{"formula": "BaGa2SeSTe2", "sg": "Ama2", "xc": "DFT-PBEsol", "remark": "doubtful", "ε∞ (isotropic average)": 7.363, "polarization-averaged long-wavelength refractive index": 2.713}
{"formula": "tetragonal CsRbNa2SeTe", "sg": "P4mm", "xc": "DFT-PBEsol", "ε∞ (isotropic average)": 4.279, "polarization-averaged long-wavelength refractive index": 2.069, "ne − no": -0.010}
{"formula": "ScPO4", "sg": "Cmmm", "xc": "DFT-PBEsol", "remark": "doubtful", "ε∞ (isotropic average)": 4.474, "polarization-averaged long-wavelength refractive index": 2.115}
{"formula": "orthorhombic Mg2Cd2SeTe3", "sg": "Amm2", "xc": "DFT-PBEsol", "remark": "doubtful", "ε∞ (isotropic average)": 6.822, "polarization-averaged long-wavelength refractive index": 2.612}
{"formula": "tetragonal Li2BeSiTe4", "sg": "I-4", "case": "at 6 GPa", "xc": "SG4", "ε∞ (isotropic average)": 7.732, "polarization-averaged long-wavelength refractive index": 2.781}
{"formula": "wurtzite boron monophosphide", "xc": "DFT-PBEsol", "ε∞ (isotropic average)": 9.259, "polarization-averaged long-wavelength refractive index": 3.043, "expt.": "BP (F-43m): refractive index = 3; BP (zinc-blende, F-43m): electronic permittivity = 8.2"}
{"formula": "tetragonal AgInAt4", "sg": "I-4", "case": "ε_biax = +0.8% in the (001) plane", "xc": "DFT-PBEsol", "remark": "doubtful", "ε∞ (isotropic average)": 6.339, "polarization-averaged long-wavelength refractive index": 2.518}
{"formula": "tetragonal Cs2GeF2Cl4", "sg": "I4/mmm", "case": "at 2 GPa", "xc": "DFT-PBEsol", "ε∞ (isotropic average)": 2.895, "polarization-averaged long-wavelength refractive index": 1.702, "ne − no": -0.077}
{"formula": "tetragonal Mg2CuInS4", "sg": "I-42m", "xc": "DFT-PBEsol", "remark": "doubtful", "ε∞ (isotropic average)": 6.348, "mean phonon thermal conductivity κph at a temperature of 300 K [W m⁻¹ K⁻¹]": 8.860, "κ_lat ⊥ c at room temperature [W m⁻¹ K⁻¹]": 9.668, "c-axis phonon thermal conductivity κph at room temperature [W m⁻¹ K⁻¹]": 7.245, "lattice thermal conductivity (κxx + κyy + κzz)/3 at room temperature with one isotope per element [W m⁻¹ K⁻¹]": 8.927, "polarization-averaged long-wavelength refractive index": 2.520}
{"formula": "monoclinic Mg2CdZnSe4", "sg": "Cm", "xc": "DFT-r2SCAN", "ε∞ (isotropic average)": 5.186, "polarization-averaged long-wavelength refractive index": 2.277}
{"formula": "ZnSnF6", "sg": "R-3", "case": "-1.5% biaxial strain in the (0001) plane", "xc": "r²SCAN+D3(BJ)", "ε∞ (isotropic average)": 2.277, "polarization-averaged long-wavelength refractive index": 1.509, "ne − no": 0.016}
{"formula": "monoclinic MgZnCd2Te2Se2", "sg": "Cm", "xc": "DFT-PBEsol", "remark": "doubtful", "ε∞ (isotropic average)": 7.566, "polarization-averaged long-wavelength refractive index": 2.751}